| Crystal | Space group | System | Theory | Remark | Result |
|---|---|---|---|---|---|
| formerly bare MgO(100) after exchanging 5.7 O per nm² for Br at 2 Br per O | - | 1.41 nm² cell | r²SCAN+rVV10 | a rebuilt layer, which a real surface needn't reach | E$_{vac}$(modified) − E$_{vac}$(unmodified), each relative to the potential deep in the slab 2.02 eV |
| In$_{2}$AuCa | #63 | r2SCAN structure, axes a < c < b | r²SCAN+SOC | - | ⟨v$_{F}$⟩ 8.19 ×10⁵ m/s |
| gaseous SiBrI | - | name: bromoiodosilylene | binary-encounter-Bethe (BEB) theory on Hartree-Fock orbitals with an ωB97M-V threshold | not checked against measurements | σ$_{ion}$ (total, electron impact, 70 eV) 12.4 Å²; σ$_{ion}$ (total, electron impact, 100 eV) 11.3 Å²; σ$_{ion}$ (total, electron impact, 200 eV) 8.22 Å²; σ$_{ion}$ (total, electron impact, 500 eV) 4.49 Å²; σ$_{ion}$ (total, electron impact, 1000 eV) 2.64 Å² |
| hydrogen outdiffusion at silicon-terminated tetragonal WSi$_{2}$(112) | - | 1.2 H atoms/nm², from its most stable site 2.15 to 4.3 Å deep to that up to 2.15 Å deep, no tunneling | BEEF-vdW + harmonic transition-state theory on rescaled rev-vdW-DF2 geometries and vibrations | not checked against measurements | log₁₀ k (T = 200 °C, k in s⁻¹) 12.8; log₁₀ k (T = 300 °C, k in s⁻¹) 12.9; log₁₀ k (T = 400 °C, k in s⁻¹) 12.9 |
| clean (111) facet of Cu | - | reaction [C5H7O2]* + HfCp(NMe2)3 → NMe2* + [C5H7O2]Hf(C5H5)(NMe2)2* (HfCp(NMe2)3 = (cyclopentadienyl)tris(dimethylamido)hafnium) at a full inhibitor layer of acetylacetone (enol) (bound by Hacac → C5H7O2* + ½ H2; 2.7 per nm²), less one molecule per cell,, 1.48 nm² cell, gas at 10 Pa | transition-state theory on rev-vdW-DF2//r²SCAN+rVV10 | not checked against measurements; an unconfirmed saddle; with estimated vibrations | Arrhenius activation energy of the reaction from the adsorbed state at 250 °C 0.86 eV; log10 of the rate constant from the adsorbed state in s⁻¹ at 250 °C 1.5; log10 of the one-way (forward) rate per site in s⁻¹ at 250 °C, with no reverse reaction -5.7 |
| 180° domain wall on the (21$\bar{3}$0) plane in wurtzite Ga$_{0.565}$Sc$_{0.435}$N | - | an IDB* with a kink every 2½ cells, whose step moves those kinks, one random arrangement of 216 sites | r²SCAN+rVV10 | not checked against measurements | domain wall energy density 223 mJ/m² |
| atomic O adsorbed on 4H-SiC(0001), with one H on each top Si atom | - | coverage 1.02 per nm² | r²SCAN+rVV10 | at best metastable, as a reacted form is lower in r2SCAN+rVV10; a bond of the surface opens | adsorption-induced deformation energy of the surface 2.68 eV; interaction energy between the distorted adsorbate and distorted surface -5.97 eV; non-local van der Waals contribution to the adsorption energy -0.09 eV; change in zero-point energy upon adsorption 0.10 eV; harmonic wavenumber of the highest-frequency adsorbate mode 1060 cm^-1 |
| clean (0001) facet of Ru | - | tetrakis(dimethylamido)hafnium adsorbed on a full inhibitor layer of trimethoxy(propyl)silane (bound by Si(nPr)(OMe)3 → SiC6H15O3* + ½ H2; 1.9 per nm²), less one molecule per cell,, 1.57 nm² cell | rev-vdW-DF2//r²SCAN+rVV10 | not checked against measurements | E$_{ads}$ of the molecule (negative = bound) -1.42 eV |
| MoO$_{2}$Cl$_{2}$ on Mo(110) precovered with 0.5 ML O in threefold hollow sites, (2×1) cell | - | coverage 0.89 per nm², intact | rev-vdW-DF2 | not checked against measurements; partly dissociated, with a bond stretched by over 18% | adsorption energy E$_{ads}$ (negative = exothermic) -2.13 eV |
| monoclinic ZrO$_{2}$ | #14 | complex of interstitial hydrogen and yttrium substituting for zirconium (H$_\text{i}$–Y$_\text{Zr}$), charge 0, C1 symmetry, local vibrational mode: the highest of 2, mainly a stretch of O-H | r2SCAN | - | Δω$_{harm}$ (H→D at the defect) -968.5 cm^-1; harmonic frequency ratio r = ω(H)/ω(D) for deuterium substitution of the defect's hydrogen 1.376; ¹⁶O → ¹⁸O isotope shift of the harmonic frequency for an O atom 0.97 Å from the defect H atom -11.0 cm^-1 |
| e + C$_{2}$F$_{3}$Br → Br + C$_{2}$F$_{3}$+ + 2e (dissociative ionization, gas phase) | - | parent molecule: bromotrifluoroethylene | ωB97M-V//ωB97X-D3(BJ) | a ground state's spin is unsure | thermochemical onset at 0 K 13.35 eV |
| neutral B atom interacting with a neutral Cr atom in vacuum | - | lowest electronic state found, head-on collision, by centre-of-mass energy | scalar-relativistic r²SCAN | not checked against measurements | minimum interatomic separation R$_{min}$ in a collision at 1 eV 1.409 Å; minimum interatomic separation R$_{min}$ in a collision at 3 eV 1.292 Å; minimum interatomic separation R$_{min}$ in a collision at 10 eV 1.098 Å; minimum interatomic separation R$_{min}$ in a collision at 30 eV 0.899 Å; minimum interatomic separation R$_{min}$ in a collision at 100 eV 0.688 Å; minimum interatomic separation R$_{min}$ in a collision at 300 eV 0.4976 Å |
| amorphous SiO$_{2}$ with 4.1 OH per 100 Å² of surface | - | tricarbonyl(1,3-cyclohexadiene)ruthenium adsorbed on a full inhibitor layer of acetic acid (bound by AcOH + OH* → C2H3O2* + H2O; 3.4 per nm²), 1.45 nm² cell | r²SCAN+rVV10 | one patch of a glass that a learned potential made; the slab has a lower form | minimum H(molecule)–O(inhibitor) distance 2.53 Å; vertical distance of the precursor's Ru above the undisturbed layer's highest heavy atom 0.6 Å; Bader charge of the adsorbate 0.01 e |
| neutral Ga atom interacting with a neutral Ge atom in vacuum | - | lowest electronic state found, classical scattering by the repulsive part of the potential, by centre-of-mass energy | scalar-relativistic ωB97M-V | not checked against measurements | momentum-transfer cross section at 100 eV 3.68 Å²; momentum-transfer cross section at 300 eV 2.34 Å²; momentum-transfer cross section at 1000 eV 1.30 Å²; momentum-transfer cross section at 3000 eV 0.662 Å² |
| amorphous In-Ga-Zn oxide (In:Ga:Zn = 2:1:3) | - | Ga atom (bonded to 4 O; 3.57 Å from the defect) at interstitial H (charge -1; as a hydroxyl; nearest metals Zn at 2.4 Å, Zn at 2.5 Å, In at 2.6 Å, In at 2.6 Å and In at 2.7 Å) | r2SCAN | such values missed their lab check; a learned potential made the glass; metals trap two of the electrons, and in HSE06 such forms are almost never as stable as charge +1; includes a lasting rearrangement of the glass; the sign means little, as η is near 1 | nuclear quadrupole coupling constant C_Q of ⁷¹Ga 16.5 MHz; quadrupole asymmetry parameter η 0.98 |
| near-interface N dangling bond back-bonded to two Si for Si$_{3}$N$_{4}$ on polar Al$_{0.25}$Ga$_{0.75}$N faces | - | 4.8 Å into the amorphous Si3N4 from interface 2, the N face, (000-1), of Al0.25Ga0.75N against Si3N4, total charge 0, reaction: N• + H2 → N-H + H | r²SCAN+rVV10 + transition-state theory with a kT/h prefactor | one path at one site in one model; not checked against measurements | log10 of the reverse-reaction rate per second with zero-point vibrational energy correction, 125 °C 8.2; log10 of the reverse-reaction rate per second with zero-point vibrational energy correction, 400 °C 10.4 |
| tetragonal (P42/nmc) Hf0.5Zr0.5O2 with Ca on 3.12% of the cation sites and compensating vacancies on 1.56% of the O sites | - | clamped to the polar phase's (111) plane at +2% biaxial strain, in its own lowest orientation, one quasi-random Zr16Hf15CaO63 cell | HSE06 on r²SCAN+rVV10 geometries | not checked against measurements; the tetragonal cell is distorted, and is tetragonal only on average | theoretical electronic band gap (counting any defect levels) 5.6 eV |
| rutile TiO2 with 2 La for Ti and 1 O vacancy in 8 formula units | - | lowest arrangement found, (101) film clamped to the lattice of SnO2, space group P1, the ideal rutile cell's axes, single domain at 0 K and fixed strain | r²SCAN+rVV10 with PBEsol's Born charges and ε∞ | this method missed its lab check; the rutile cell is probably only metastable; the rutile cell is partly reconstructed; for one orientation of the dopants; undoped rutile TiO2 comes out much too soft | average static dielectric constant 23.2; static dielectric constant ε$_{s}$ normal to the film plane 29.9; static ε$_{r}$ (E ∥ a) 22.0; static ε$_{r}$ along b 20.3; zero-frequency relative permittivity for E ∥ c 27.1 |
| gas-phase dissociation HfCpCl → HfCl + Cp | - | - | B2GP-PLYP-D3(BJ)//ωB97X-D3(BJ) | not checked against measurements; a ground state's spin is unsure; spin-contaminated | BDE(0 K) 4.75 eV |
| underdense amorphous InGaZnO$_{4}$ of density 5.24 g/cm³ | - | Zn atom (with a share of the trapped electrons; neighbours O at 1.95 and 2.18 Å; H at 1.97 Å; nearest metal In at 2.61 Å; 1.47 Å from the defect) at an O vacancy holding one H (charge -1; as H on metal; the missing O was bonded to 1 In, 1 Ga and 1 Zn; nearest metals Zn at 1.5 Å, Ga at 1.9 Å, In at 2.2 Å, Zn at 2.7 Å and In at 3.1 Å) | r2SCAN | not checked against measurements; a learned potential made the glass; metals trap two of the electrons, and in HSE06 such forms are almost never as stable as charge +1; without the cell's charged background, about 0.2 eV higher per unit of positive charge; with the core hole its sign may differ | initial-state contribution to the Zn 1s binding energy shift from the average over Zn atoms in the defect-free film 1.34 eV; Zn 1s BE shift (initial state only, same atom, defective minus pristine) 0.83 eV |
| amorphous HfO$_{2}$ on an amorphous SiO$_{2}$ substrate | - | Hf atom (bonded to 5 O at 1.94 to 2.15 Å; 2.2 Å from the defect's centre; 0.8 Å into the amorphous HfO2 from the interface) at an O vacancy (charge +1; spin moment 1 μB; 2.7 Å into the amorphous HfO2 from the interface) in a stack | PBEsol ΔSCF on HSE06 geometries | atoms' shifts narrowly missed their lab check; one small model of the interface; includes a wider rearrangement of the stack; includes a move of the unpaired electrons, which photoemission may not show; the frozen core made Hf's shifts 21% too large in test molecules | screening contribution to the Hf 4f binding-energy shift with respect to the average inside the a-HfO$_{2}$ without the defect -0.27 eV |
| H/Si(100)-(2×1) at 1 ML coverage (one H on each dimerized Si) | - | band of the Hf-N stretch of N bonded to two C and Hf (mixed with the rock of CH3 bonded to C; skeletal bend at N bonded to two C and Hf; 3 modes per cell) at the reacting site after the step Si-H* + Hf(NEtMe)4 → Si-Hf(NEtMe)3* + HNEtMe, 1.2 nm² cell | rev-vdW-DF2 | not checked against measurements; the product may have lower forms | surface-normal component of the infrared intensity per cell 2.7 km/mol |
| AlN | #186 | ordered alloy with Sc substituting for 1 of 2 Al atoms, wurtzite structure, neutral AlScN2 cell of symmetry P3m1, Sc fills whole (0001) planes, in tension along [0001], other stresses relaxed | r2SCAN | - | strain energy at 15% tensile strain 150.1 meV per atom; strain energy at 17.5% tensile strain 202.3 meV per atom; strain energy at 20% tensile strain 257.2 meV per atom; strain energy at 22.5% tensile strain 311.8 meV per atom |
| SnCl$_{4}$···CH$_{3}$OH precursor complex on the gas-phase protolysis pathway to Sn(CH$_{3}$O)Cl$_{3}$ + HCl | - | singlet | ωB97M-V//ωB97X-D3(BJ) | not checked against measurements | enthalpy at 298 K with respect to the infinitely separated reactants -41.0 kJ mol⁻¹ |
| wurtzite AlN with Ga on 83.3% of the cation sites | - | stress-free, one quasi-random Ga40Al8N48 cell, single domain | PBEsol | not checked against measurements | elastic constant C$_{11}$ 349 GPa; elastic constant C$_{12}$ 129 GPa; elastic constant C$_{13}$ 95 GPa; elastic constant C$_{33}$ 382 GPa; elastic constant C$_{44}$ 94 GPa |
| (33$\bar{6}$4) twin boundary of TaN in its WC-type structure | - | - | RPBE | not checked against measurements; a lower structure may exist; the cut leaves faces that lie above the crystal's plain ones | work of separation 3.39 J m-2 |
| amorphous In-Ga-Zn oxide (In:Ga:Zn = 3:1:1) | - | O vacancy holding two H (charge +1; as two H on metals; the missing O was bonded to 1 In and 3 Zn; nearest metals Zn at 2.0 Å, Zn at 2.1 Å, In at 2.2 Å, Zn at 2.8 Å and Zn at 3.3 Å) | HSE06 | not checked against measurements; a learned potential made the glass; the structure isn't a minimum in HSE06 | E(q) − [E(q+1) + E(q−1)]/2 (positive means charge state q is never stable) 2.38 eV |
| α-Ga$_{2}$O$_{3}$ | #167 | chromium substituting for gallium (Cr$_\text{Ga}$) | G0W0 from r²SCAN + r²SCAN relaxation energies | less sure for a partly filled d or f shell; the host's gap may be too narrow; not converged with the cell's size; not checked against measurements | (+3/+2) triple donor level above the valence band 1.00 eV |
| the reactant complex of the gas-phase reaction MoO2Br2 + Si(OSiH3)3 → MoOBr2 + Si(O)(OSiH3)3 | - | doublet; second reactant: a molecular model of an E′ centre, which is a threefold Si with an unpaired electron; surface modeled: silica | ωB97X-D3(BJ) | - | molar entropy at 298 K and 1 bar referenced to the isolated reactants -216.4 J/(mol K); Mo–O distance for the extra bond between the two reactants 2.54 Å; Mo-O Mayer bond order (extra bond between the reactants) 0.15; total Hirshfeld charge of the reactant 1 fragment 0.07 e; net spin population (α − β) on the first reactant moiety 0.01 |
| In$_{2}$O$_{3}$ in the amorphous state | - | In atom (bonded to 6 O; 3.66 Å from the defect) at an O vacancy (charge +2; the missing O was bonded to 3 In; nearest metals In at 2.5 Å, In at 2.7 Å, In at 2.8 Å, In at 2.9 Å and In at 3.6 Å) | r2SCAN | such values missed their lab check, which had only other elements; a learned potential made the glass | ¹¹⁵In quadrupole coupling C_Q (eQV_zz/h) 129 MHz; quadrupole asymmetry parameter η 0.66 |
| clean RuAl(110) slab | - | Ru atom (in C14H17Ru; bonded to 8 C, and to 2 Al and Ru of the surface) of reacted Ru(EtCp)2 (split into C14H17Ru (on Al and Ru) and H (on Ru)), coverage 1.00 per nm² | PBEsol ΔSCF on r²SCAN+rVV10 geometries | not checked against measurements; other products may be lower; less sure for a transition metal in a compound | core-level Ru 3d5/2 binding-energy shift (relative to Ru bonded to 10 C in gaseous Ru(EtCp)2, after adding the adsorbate-free surface's work function) -0.67 eV |
| bare alpha-Al$_{2}$O$_{3}$ (0001) | - | F atom (bonded to Al of the surface; one of 3 alike) of reacted NF3 (split into NO (with O from the slab, with no bond to the surface) and 3 × F (on Al)), coverage 0.73 per nm² | r²SCAN on r²SCAN+rVV10 geometries | other products may be lower | ground-state Bader charge of F -0.81 e; Bader charge on core-ionised F, counting the hole's positive charge 0.00 e; number of electrons gained by the adsorbate on core-hole formation from Bader analysis, which overestimates the charge transfer 0.24; spread of the F 1s initial-state shifts across like atoms (highest minus lowest) 0.36 eV |